Formula  Case  Functional  Remark  Result
TiO2 (rutile)  (100) film clamped to the lattice of SnO2, space group Pnn2, the ideal rutile cell's axes  LDA  not checked against measurements; undoped rutile TiO2 comes out much too soft  mean polar displacement Δ_Ti along a 0.000 Å; average b-axis polar displacement of titanium atoms 0.000 Å; mean Ti polar displacement ⟨uc⟩ 0.286 Å
rutile-phase TiO2 containing 2 Ga in place of Ti and 1 vacant O site per 8 formula units  (110) film, 0% biaxial misfit strain, most stable of the configurations tested, P1 phase, ideal rutile frame with a ≤ b  PBEsol  not checked against measurements; functionals disagree on whether it's polar; for one orientation of the dopants; undoped rutile TiO2 comes out much too soft; includes local shifts around the defects  mean polar displacement Δ_Ti along a 0.074 Å; average b-axis polar displacement of titanium atoms 0.049 Å; mean Ti polar displacement ⟨uc⟩ 0.074 Å
Sr-site-substituted SrTiO3 in the perovskite structure (4 Ca per 8 f.u.)  one quasi-random cell, (001) film clamped to the lattice of SrVO3, space group Pm, pseudocubic axes a ≤ b  LDA  not checked against measurements; the perovskite cell's tilts and polarity may come from its cation order; for one orientation of the dopants; omits the quantum motion that keeps real SrTiO3 non-polar; includes local shifts around the defects  mean polar displacement Δ_Ti along a 0.000 Å; average b-axis polar displacement of titanium atoms 0.011 Å; mean Ti polar displacement ⟨uc⟩ 0.096 Å
rutile-type TiO2 with 2 Ga and 2 Ta substituted on the Ti sublattice per 8-formula-unit cell  lowest-energy ordering found, stress-free Imm2 structure, ideal rutile setting with a ≤ b  LDA  not checked against measurements; functionals disagree on whether it's polar; undoped rutile TiO2 comes out much too soft; includes local shifts around the defects  mean polar displacement Δ_Ti along a 0.000 Å; average b-axis polar displacement of titanium atoms 0.000 Å; mean Ti polar displacement ⟨uc⟩ 0.036 Å
perovskite cell of 4 SrTiO3 units with co-substitution of 1 Sr by La and 1 Ti by Al  energetically most favorable arrangement found, (001) epilayer at -2% biaxial strain, P2 space group, pseudocubic frame with a ≤ b  LDA  not checked against measurements; for one orientation of the dopants; omits the quantum motion that keeps real SrTiO3 non-polar; includes local shifts around the defects  mean polar displacement Δ_Ti along a 0.000 Å; average b-axis polar displacement of titanium atoms 0.000 Å; mean Ti polar displacement ⟨uc⟩ 0.006 Å; ionic polarization calculated from formal charges 0.4 μC/cm2
rutile TiO2 with 2 Ga for Ti and 1 O vacancy in 8 formula units  lowest arrangement found, (101) film clamped to the lattice of IrO2, space group P1, the ideal rutile cell's axes  r²SCAN+rVV10  not checked against measurements; for one orientation of the dopants; undoped rutile TiO2 comes out much too soft; includes local shifts around the defects  mean polar displacement Δ_Ti along a 0.050 Å; average b-axis polar displacement of titanium atoms 0.060 Å; mean Ti polar displacement ⟨uc⟩ 0.066 Å; ionic polarization calculated from formal charges 11.1 μC/cm2
rutile-type TiO2 with 3 Zr substituted for Ti per 8 formula units  SG Cm, 1 SQS cell, unstressed, ideal-rutile axes a ≤ b  LDA  not checked against measurements; undoped rutile TiO2 comes out much too soft; includes local shifts around the defects  mean polar displacement Δ_Ti along a 0.018 Å; average b-axis polar displacement of titanium atoms 0.058 Å; mean Ti polar displacement ⟨uc⟩ 0.000 Å
perovskite SrTiO3/LaScO3 (111) superlattice  P1 phase, stress-free 2/2 cation-layer sequence, a ≤ b ≤ c along the pseudocubic axes  r²SCAN+rVV10  not checked against measurements; omits the quantum motion that keeps real SrTiO3 non-polar  mean polar displacement Δ_Ti along a 0.039 Å; average b-axis polar displacement of titanium atoms 0.057 Å; mean Ti polar displacement ⟨uc⟩ 0.013 Å